First-principles data

We ran DFT-r2SCAN on GeSb2Se4 (space group I-4m2) (remark: doubtful: it includes the strain energy of another functional's geometry) and found that its formation enthalpy is -0.13 eV atom⁻¹.
We ran DFT-PBE on Ru3Pt (space group Pmm2) and found that its formation enthalpy is 0.05 eV atom⁻¹.
When NbReSSe$_{3}$ (space group P3m1) is calculated with PBE+D3(BJ), the formation enthalpy is -0.56 eV atom⁻¹.
We ran WC on SiGe3 (space group P-4m2) and found that its formation enthalpy is 0.02 eV atom⁻¹.